Formula; Symmetry; System; Functional; Remark; Result
Cu2SiS3; Cmc21; -1% uniaxial strain along [100]; LDA; -; average volume per atom 16.6 Å³ per atom
KGaTe2; I4/mcm; -; PBEsol; -; formation energy per atom -0.67 eV per atom
Ti4AgZn; P4/mmm; -; r²SCAN; -; ρ(300 K) 48.9 micro-ohm cm
orthorhombic Ti2WAl5; Pmmm, orthorhombic; -; MACE-MPA-0 (machine-learned potential); -; bulk modulus K 142 GPa
CuAgGeS2Te; Cm; -; HSE06; -; theoretical smallest direct gap 1.190 eV
orthorhombic MoNbPd4; Pmmm, orthorhombic; -; PBEsol; -; bulk modulus K 236 GPa
tetragonal HgZn4Te4S; I-4, tetragonal; -; HSE06; doubtful: it includes the strain energy of another functional's geometry; mixing enthalpy with respect to I-4 HgZn4S5 and I-4 HgZn4Te5 14.27 meV atom⁻¹
rhombohedral Na2MnSnBr6; R3, rhombohedral; -; r²SCAN; -; formation energy per atom -1.42 eV per atom
trigonal InAl3N4; P3m1, trigonal; +2.4% biaxial strain in the (0001) plane; GLLB-SC; -; theoretical band gap E_g 2.85 eV
rhombohedral Pb2BiI; R-3m, rhombohedral; -; SCAN0; -; theoretical band gap E_g 0.51 eV
tetragonal Zr4NiSi; I422, tetragonal; -; vdW-DF3-opt2; -; electronic DOS in a window of about ±0.2 eV centered on the Fermi energy 1.123 states/eV per atom
rhombohedral GaAlB2N4; R3m, rhombohedral; -; PBEsol; -; double refraction (n_e − n_o) 0.000